Simulation summary

Task: estimate the PBE0-D3(BJ)//ωB97X-D3(BJ) result for gaseous RuBr(CO)2⁺ (singlet, cation of: bromodicarbonylruthenium).
Answer: electronic energy of the triplet relative to the singlet 0.32 eV